Simulation summary

* α-cristobalite SiO2(101) with 4.9 single silanols per nm², gain peak (mostly the C-C stretch of CH3 bonded to C) in the infrared difference spectrum (after less before, reacting groups only, field normal to the surface, 20 cm-1 line width) of the step O-H* + Ru(EtCp)(dmpd) → O-Ru(dmpd)* + EtCpH (dmpd = 2,4-dimethylpentadienyl), 1.6 nm² cell: r2SCAN+rVV10 (remark: such values missed their lab check in r2SCAN+rVV10; the product may have lower forms) harmonic wavenumber 1301 cm⁻¹
* bare Si(001) slab with the (2×1) reconstruction, band of the antisymmetric Si-Cl stretch of Cl bonded to Si (2 modes per cell) at the reacting site after the step SiHCl3(g) → SiCl3* + H* (at the two atoms of one dimer (bare Ge and bare Ge)), in-plane cell area of 2.4 nm²: rev-vdW-DF2 (remark: the product may have lower forms) harmonic freq. (intensity-weighted avg.) 539 cm⁻¹
* β-Si3N4(10-10) with surface densities of 4.5 nm⁻² for NH2 and 4.5 nm⁻² for NH, gain peak (mostly the symmetric C-H stretch of CH3 bonded to Si) in the infrared difference spectrum (after less before, reacting groups only, field normal to the surface, 20 cm-1 line width) of the step N-H* + SiMe3(NMe2) → N-SiMe3* + HNMe2, in-plane cell area of 1.3 nm²: r2SCAN+rVV10 (remark: such values missed their lab check in r2SCAN+rVV10; the product may have lower forms) harmonic wavenumber 3012 cm⁻¹
* Ru(0001), with a quarter layer of O in hcp hollows (2×2), band of the symmetric Ti-N stretch of N bonded to two C and Ti (one mode per cell) at the reacting site after the step Ti(NMe2)4 → Ti(NMe2)3* + NMe2*, 1.0 nm² cell: r2SCAN+rVV10 (remark: such values missed their lab check in r2SCAN+rVV10; the product may have lower forms) harmonic wavenumber 552 cm⁻¹, harmonic band position after H → D exchange 503 cm⁻¹
* bare Mo(110), loss peak (mostly the umbrella of CH3 bonded to C; the lower in wavenumber of 2 such) in the infrared difference spectrum (after less before, reacting groups only, field normal to the surface, 20 cm-1 line width) of the step Et* → CH2=CH2* + H* (earlier: Et is adsorbed alone), 1.1 nm² cell: r2SCAN+rVV10 (remark: such values missed their lab check in r2SCAN+rVV10; the product may have lower forms) harmonic wavenumber 1418 cm⁻¹
* o-hafnium dioxide (space group Pca2_1), Mg atom occupying a Hf lattice site adjacent to a Si atom occupying a Hf lattice site (MgHf–SiHf), charge -2, C1 symmetry, local vibrational mode: the 2nd highest of 2, mainly a stretch of O-Si: r²SCAN (remark: its lab check passed, but had no case like this; the structure may be metastable in r2SCAN; may lie within the host's longitudinal optical band) harmonic wavenumber 804 cm⁻¹, ω_harm (defect ²⁸Si → ³⁰Si) 799 cm⁻¹